MgHg2STe2 (Cm, monoclinic) by PBE0 -> calculated bandgap 1.1 eV
Na2ScSbS4 (P2/m, monoclinic) by DFT (PBEsol) -> incompressibility 51 GPa
SnZnSSe (P3m1), sheet, 3 layers by rVV10 (remark: doubtful) -> E_vac − E_CBM 4.3 eV
InGa2Al2BAs6 (Cm) by DFT (PBEsol) -> Ga3Al2BAs6–In3Al2BAs6 mixing energy (Cm endmembers as reference) 3.616 meV per atom
Ag2GeS2Se (Cmc21) by DFT (PBEsol) -> elastic-constant Debye temperature TD 207.0 K
ilmenite-type LiNbO3 (R-3, rhombohedral), Ru substituting for Nb (RuNb), 1 out of 8 by DFT (PBEsol) -> total spin moment per cell 3 μ_B, highest spin moment of any atom 1.541 μ_B
HfTaSe3Te (P3m1), Sb substituting for Te, 1 in 4 by r2SCAN+D3(BJ) -> mean density of states in a window of roughly ±0.4 eV centred on EF 0.346 states/eV per atom
TiCu3Te3Se (R3m, rhombohedral), I substituting for Te (ITe), 1 out of 12 by r2SCAN+SOC -> mean density of states in a window of roughly ±0.4 eV centred on EF 0.563 states/eV per atom
AgBiW2O8 (I-4), neutral Li interstitial, 24-atom cell by DFT (r2SCAN) -> largest displacement magnitude among host-lattice atoms 0.337 Å
Ta2NbWC4 (110) surface (P4mm, tetragonal), 4.4 Å thick layer by PBEsol+DMFT -> largest lasting magnetic moment of any d shell in the paramagnetic regime 0.027 μ_B, largest instantaneous d-shell magnetic moment 1.667 μ_B, effective mass enhancement 1.020
Pt4PdNi3Ge8 (Cm, monoclinic), Co substituting for Ni (CoNi) (site 3 of 3), 1 out of 6 by hybrid DFT (HSE06) -> mean density of states in a window of roughly ±0.4 eV centred on EF 0.205 states/eV per atom
TaRuNi4 (F-43m), Rh substituting for Ru, 1 in 4 by DFT (PBEsol) -> substitution energy E_sub -0.6 eV